Simulation summary

- clean (110)-oriented InP surface, reaction H2O(g) → OH* + H* (dissociative adsorption; OH goes to the In atom and H to the P atom) at two top atoms that surface each other across a trough (bare In and bare P), periodic cell with a 1.47 nm² cross section: r2SCAN+rVV10 (remark: its k-points omit Γ, so the gap may be too wide) highest occupied orbital energy E_HOMO of the unreacted slab (vacuum level at zero) -5.61 eV, slab LUMO energy relative to vacuum before the reaction step -3.66 eV
- 4H-SiC in P63mc, N on C's site next to interstitial O, 4H polytype, charge 0, spin 1/2, on the quasi-cubic site of C, about Cs symmetry, nucleus: C with 4 Si at 1.88 to 1.91 Å, 3.51 Å from the atom with the most spin, mean of 2 alike: HSE (remark: this charge is never the stable one) principal ¹³C hyperfine coupling constant of smallest magnitude 17.7 MHz, ¹³C hyperfine principal value A_2 (intermediate in magnitude) 18.0 MHz, largest-magnitude principal component of the carbon-13 HFC tensor 18.6 MHz, core polarisation term of the ¹³C isotropic HFCC 0.56 MHz
- Mo(110)-(2×1) with 0.5 ML of O in threefold hollow sites, surface Mo atom (bonded to 2 O and 10 Mo; 1.1 Å below the surface's top heavy atom; one of 8 alike): r2SCAN+rVV10 shortest Mo–O bond length 2.04 angstrom, max. Mo-O bond distance 2.05 angstrom, smallest bond length d(Mo–Mo) 2.60 angstrom, maximum bond distance r_max(Mo–Mo) 3.17 angstrom
- amorphous 1:1:2 indium-gallium-zinc oxide, Zn atom (bonded to 4 O; 3.34 Å from the defect) at an O vacancy (charge +2; the missing O was bonded to 1 In and 3 Zn; nearest metals Zn at 2.0 Å, Zn at 2.0 Å, Zn at 2.3 Å, In at 2.4 Å and In at 3.3 Å): r²SCAN (remark: such values missed their lab check; a learned potential made the glass; includes a lasting rearrangement of the glass) ⁶⁷Zn quadrupole coupling constant (C_Q) 21.4 MHz, EFG tensor asymmetry 0.70
- TiBr4 bound to hydroxylated α-Al2O3(0001), areal density of bridging OH 15.3/nm², molecular adsorbate, areal density 0.73 nm⁻²: r2SCAN+rVV10 net charge of the adsorbed species by Bader partitioning -0.16 e, vacuum level shift upon adsorption 1.88 eV
- interstitial H near SiO2 on the (0001) and (000-1) faces of 4H-SiC, 0.6 Å into the amorphous SiO2 from interface 1, the Si face, (0001), of 4H-SiC against SiO2, bonded to 1 Si at charge +1, bonded to 1 Si at charge -1: TASK (remark: one site in one model; shallow levels aren't counted) equilibrium charge state for E_F = E_VBM of 4H-SiC 1 e, q at E_F = E_CBM (4H-SiC) -1 e
- ligand redistribution WOCl4(g) + AlH(CH3)2(g) → WH(O)Cl3(g) + Al(CH3)2Cl(g): transition-state theory with Eckart tunneling on CCSD(T)//ωB97X-D3(BJ) (remark: not checked against measurements; in ωB97M-V at 300 °C it's limited by collisions, so only an upper bound; one step's saddle wasn't found in DFT; overstated, as the saddle lies below the reactants; its basis overbinds saddles with such heavy atoms, so the barrier is probably too low) log10 of the high-pressure-limit rate constant (cm³ molecule⁻¹ s⁻¹) at 100 °C -9.5, log10 of the high-pressure-limit rate constant (cm³ molecule⁻¹ s⁻¹) at 200 °C -9.5, log10 of the high-pressure-limit rate constant (cm³ molecule⁻¹ s⁻¹) at 300 °C -9.4, log10 of the high-pressure-limit rate constant (cm³ molecule⁻¹ s⁻¹) at 400 °C -9.4
- monoclinic HfO2 in P21/c, S on O's site next to interstitial H, charge +3, at a 3-fold site of O, C1 symmetry, local vibrational mode: the highest of 2, mainly a stretch of O-H: r²SCAN H→D isotope shift of the defect's harmonic vibrational frequency -958.9 1/cm, ν(H)/ν(D) (harmonic, H → D at the defect) 1.376, harmonic wavenumber shift Δν for ¹⁸O-for-¹⁶O substitution at one oxygen atom 0.98 Å from the defect's hydrogen -10.8 1/cm
- single interstitial Al atom in a-Zn2SiO4, Fermi level in the centre of the gap: HSE06 on r2SCAN geometries (remark: not checked against measurements; a learned potential made the glass) most stable charge state 3 e
- aqueous complexation reaction [Au(H2O)4]3+ + NH3 = [Au(NH3)(H2O)3]3+ + H2O: PBE0-D3(BJ)/SMD//B3LYP-D4 with 12 explicit outer waters (remark: the same calculation in ωB97M-V/SMD missed its lab check; the method's mean absolute error on like measurements is 2.2 log units) decadic logarithm of the complexation constant at 25 °C 14.5
- Y2Rh3Sn5 in Cmc21, r2SCAN structure, axes a < c < b: r2SCAN + Boltzmann transport with a constant mean free path (remark: this method missed its lab check; so anisotropic that a polycrystal's value can lie far from the mean) Hall carrier density at 295 K from the absolute value of the average Hall coefficient 0.997 ×10²² cm⁻³, carrier Hall mobility normalised to a mean free path of 1 nm at 295 K 2.74 cm2/V·s
- InGaZnO4 in P2/m, N on O's site next to N on O's site, with its cations ordered, in its lowest form at each charge: DD-r2SCAN (remark: the spin is unsure; the supercell may bias an open shell's anisotropy; not checked against measurements) lowest principal elastic dipole moment at charge +2 and E_F = E_v (positive sign: defect expands the lattice) 6.1 eV, intermediate principal value of the elastic dipole tensor (positive = expansive) for charge state +2, Fermi level at the VBM 12.2 eV, highest elastic dipole principal value for the defect with charge +2, Fermi level at the top of the valence band (expansion positive) 21.2 eV